First-principles data

With r²SCAN, we obtain for In2Cr2TiS6 (C2/m) (remark: has imaginary modes) a softest phonon mode frequency (negative if unstable) of -25 1/cm.
Calculations on C$_{8}$H$_{16}$B$_{2}$CaN$_{4}$ (Ccce, orthorhombic) with r2SCAN+rVV10 (remark: has imaginary modes) yield a softest phonon mode frequency (negative if unstable) of -123 1/cm and a largest phonon frequency in the Brillouin zone of 3191 1/cm.